Simulation summary

We ran r2SCAN on r2SCAN+rVV10 geometries on a B atom (in B2H5; bonded to 3 H and B, and to 3 Mo of the surface) of reacted B2H6 (split into B2H5 (on Mo) and H (on Mo)) on bare Mo(110) (coverage 0.89 per nm²) (remark: other products may be lower) and found that its net Bader charge of the boron atom in the ground state is 0.92 e, its net Bader charge of the core-ionized boron atom, core-hole charge included is -0.66 e and its extra electrons in the adsorbate's Bader volumes with the core hole relative to the ground state (overestimate of charge transfer) is 0.88.
We ran r2SCAN on r2SCAN+rVV10 geometries on a B atom (in BCl2; bonded to 2 Cl, and to O of the surface) of the adsorbed product of the step O-H* + BCl3 → O-BCl2* + HCl on non-crystalline SiO2 carrying 4.1 OH per nm² of surface (θ = 0.69 nm⁻²) (remark: one small patch, and a learned potential made the glass; the surface is metastable, as it has a lower form; the product may have lower forms) and found that its net Bader charge of the boron atom in the ground state is 2.18 e, its net Bader charge of the core-ionized boron atom, core-hole charge included is 1.21 e and its extra electrons in the adsorbate's Bader volumes with the core hole relative to the ground state (overestimate of charge transfer) is 0.46.